DFT results

* Ge1 O4 Ra2 (space group I4/mmm): GGA-PBEsol θD^el 288.6 K
* NaIrS2 (space group P-3m1): GGA-PBEsol θD^el 315.8 K
* Cl12 Cs1 I2 Rb1 (space group R-3m): PET-MAD-S 1.6+D3(BJ) (machine-learned potential) θD^el 161.8 K
* As1 Cd1 In2 P3 Sn1 (space group Cm): GGA-PBEsol θD^el 272.8 K
* Hf3 Nb3 Si1 Sn1 (space group R-3): MACE-MPA-0 (machine-learned potential) θD^el 316.3 K
* Ge3 Mo2 Si1 (space group Cm): GGA-PBEsol θD^el 580.6 K
* Ca4 Cu1 Ir1 (space group C2/c): GGA-PBEsol θD^el 202.8 K
* La2Ru2Al (space group C2/c): GGA-PBEsol θD^el 214.7 K
* Sc6 Se1 Te2 (space group C2/m): GGA-PBEsol θD^el 341.6 K
* Ca2 Mg1 S2 Te1 (space group Immm): SevenNet-0 (machine-learned potential) θD^el 286.9 K
* Ga13 N2 (space group R-3m): GGA-PBEsol θD^el 299.4 K
* In3Al4P2As5 (space group Cm): GGA-PBEsol θD^el 326.0 K, mh* (harmonic average over directions) 0.195 m_e
* Mn1 Ta1 Ti1 (space group I4mm): GGA-PBEsol θD^el 364.0 K
* Cr1 Os5 V6 (space group Immm): r2SCAN meta-GGA θD^el 453.4 K
* GaAlSb2 (space group Pca21): GGA-PBEsol θD^el 261.4 K
* Ag3 Au1 In1 Ni6 Sn1 (space group P3m1): PET-OMat-S (machine-learned potential) θD^el 259.2 K